[HSE06 on r²SCAN geometries] InGaZnO4 in the amorphous phase, O atom (bonded to 1 In and 2 Ga; 2.75 Å from the defect) at an O vacancy holding one H (charge -1; as H on metal; the missing O was bonded to 1 In, 1 Ga and 1 Zn; nearest metals In at 1.6 Å, Ga at 1.7 Å, Zn at 2.5 Å, Zn at 2.7 Å and Ga at 3.7 Å) (remark: such values missed their lab check; a learned potential made the glass; metals trap two of the electrons, and in HSE06 such forms are almost never as stable as charge +1): quadrupole coupling C_Q of ¹⁷O = 5.12 MHz